In4N3As (Cm) | SG4 | DOS near EF (about ±0.4 eV): 0.093 states/eV per atom
ScAgGe (P-62m) | PBEsol | ΔEf: -0.64 eV/atom
Mg1 O6 Zn5(100) slab (C2/m, #12), slab thickness = 6.4 Å | LDA | calculated minimum vertical band gap: 0.895 eV
HfCrAlC (P-6m2) | r2SCAN | DOS near EF (about ±0.4 eV): 0.355 states/eV per atom | spin polarisation of the electronic states near the Fermi level: 12.73 % | maximum site-projected spin moment: 1.949 μ_B
CaYO2Cl (C2/m), (010) surface, 3.9 Å film | r2SCAN | EA: 1.61 eV
germanium difluoride (P2_12_12_1, #19), point defect Bi_{Ge}, substitution level 1/8 | r2SCAN+rVV10 | unit cell dimension a: 4.743 Å | cell length b: 5.099 Å | c: 7.862 Å | average distance from the dopant site to its 2 nearest neighbors: 2.381 Å | change in cell volume per atom: 2.657 %
Cu2 Fe1 In4 (Fmmm, #69) | PBEsol+DMFT | calculated energy gap: 0.00 eV
Ba1 K1 Sb1 (P31m, #157), point defect Ba_{i}^0, pure-element reservoirs, 27-atom supercell | HSE06 (remark: doubtful: it includes the strain energy of another functional's geometry) | formation energy E_f: 1.91 eV
Cu6 Mn1 Pt2(100) slab (C2/m, #12), slab thickness = 15.8 Å | PET-OMat-S (machine-learned potential) (remark: not the ground state) | surface energy: 1.69 J m-2
B1 Ca3 Ir2(110) slab (C2/c, #15), slab thickness = 12.2 Å | MVS | DOS near EF (about ±0.2 eV): 0.383 states/eV per atom
cadmoselite (cadmium selenide), point defect C_{Se}, substitution level 1/18 | r2SCAN+D3(BJ) (remark: doubtful: it includes the strain energy of another functional's geometry) | substitution energy: 6.46 eV
ScNiCu (Cmcm), (100) surface, 5.9 Å film | PBEsol | surface energy: 1.80 J m-2
Ti5GeSi2 (Ama2), neutral Si interstitial, 32-atom cell | LDA | DOS near EF (about ±0.4 eV): 0.715 states/eV per atom
Co8 In1 Mn4 Zn3 (Pm-3m, #221) | MACE-MPA-0 (machine-learned potential) | Voigt–Reuss–Hill shear modulus: 68.66 GPa | Hill Young's modulus EH: 179.2 GPa | highest zone-center phonon frequency of the computed cell: 272.4 cm^-1 | MnCo2Zn–MnCo2In mixing energy (Fm-3m endmembers as reference): 11.61 meV/atom | Hill-averaged Poisson ratio: 0.305
LiSr3IrO6 (R-3c), La substituting for Sr, 1 in 12 | PBEsol | substitution energy: -2.03 eV
Au3 Ba2 Ga4 Ge1 (C222, #21), point defect Cd_{Ga} (site 2 of 3), substitution level 1/12 | PBEsol | DOS near EF (about ±0.4 eV): 0.492 states/eV per atom
VGaO2, (11-20) film, about 8 Å thick (on the ordered crystal's own axes), with In for the outermost Ga | HSE06 (remark: doubtful: this k-mesh is coarse for a metal) | WF: 3.76 eV
Pt1 Se6 Sn2 (P-31m, #162), point defect F_{i}^0, 27-atom supercell | HSE06 | calculated maximum bandgap in the neighbourhood of the Fermi energy: 0.847 eV | calculated highest occupied to lowest unoccupied eigenvalue gap: 0.000 eV
Au7 Cd3 (C2/m, #12) | PET-MAD-S 1.6 (machine-learned potential) | volume per atom: 18.3 A^3/atom
AgIBr2 (C2/m), (100) surface, 3.7 Å film | r2SCAN | E_vac − E_VBM: 5.72 eV
Nb4 Ru5 Zn1(101) slab (P4/mmm, #123), slab thickness = 12.3 Å | LDA | WF: 3.73 eV
Ga1 Pd1 Zr2(110) slab (P4/mmm, #123), slab thickness = 10.7 Å | WC | DOS near EF (about ±0.2 eV): 0.879 states/eV per atom
Ag1 Au1 Sn2(001) slab (P2_1/m, #11), slab thickness = 14.1 Å | PET-MAD-S 1.6 (machine-learned potential) | surface energy: 0.50 J m-2
Rh2 Y2 Zn1(100) slab (C2/c, #15), slab thickness = 14.3 Å | HSE06 | WF: 3.33 eV
Rh5Ni, (110) film, about 8 Å thick ({100} on the underlying cubic axes), with Pt for the outermost Ni | optB88-vdW | calculated energy gap: 0.00 eV
infinite-layer CaCuO2, point defect Mo_{Cu}, substitution level 1/8 | PET-OMAD-S (machine-learned potential) | substitution energy: -1.49 eV
Ta4ZnC2P (P-6m2), In substituting for Zn, 1 in 4 | optB88-vdW (remark: doubtful: it includes the strain energy of another functional's geometry) | substitution energy: 0.01 eV
K1 Sc1 Se2(11-20) slab (R-3m, #166), slab thickness = 9.9 Å | TASK | EA: 2.22 eV
Ag2 Pd3 Sn1(010) slab (C2/m, #12), slab thickness = 8.3 Å | PBEsol | surface energy: 1.38 J m-2
Al6 Ni3 Pt1(11-20) slab (P3m1, #156), slab thickness = 4.1 Å | PBEsol+DMFT | maximum long-time d-shell magnetic moment in the paramagnetic phase: 0.052 μ_B | maximum equal-time d-shell moment: 0.953 μ_B | mass enhancement m*/m: 1.094
Cr1 Rh2 (I4/mmm, #139) | r2SCAN | volume per atom: 13.0 A^3/atom
Mn2 Si1 W1 (Fm-3m, #225), point defect Nb_{W}, substitution level 1/8 | PET-OMAD-S (machine-learned potential) | substitution energy: -0.46 eV